Simulation summary

Within r2SCAN, AgZn2AlTe4 [I-42m] is found to have a hole effective mass (harmonic mean over directions) of 0.294 m₀, an isotropic shear modulus μ (Hill approximation) of 21.23 GPa, a Hill-averaged Young's modulus of 55.62 GPa, a stiffness matrix element C11 of 67.07 GPa and a stiffness matrix element C12 of 38.66 GPa.